Within r2SCAN+rVV10//rev-vdW-DF2, the reaction Ir(C2H4)2(acac)* → Ir(C2H4)2* + acac* on Ir(100) (acac: acetylacetonate) (remark: this method puts whole depositions too far uphill; a bond is so stretched that an adsorbate may be little more than its pieces) is found to have a reaction energy with each species adsorbed separately of -1.24 eV.
Hf(NH3)F* → Hf(NH3)* + F* on Hf/N-terminated HfN(100) was studied in rev-vdW-DF2 (remark: this method puts whole depositions too far uphill), where its reaction energy with each species adsorbed separately equals 0.66 eV.